Simulation summary

bare ruthenium(0001), tetrakis(tert-butoxo)hafnium adsorbed, 1.57 nm² periodic slab, gas held at 10 Pa by transition-state theory on rev-vdW-DF2//r2SCAN+rVV10 (remark: this method missed its lab check on desorption) => lg θeq for molecular adsorption at 250 °C, with no reactions considered 0.0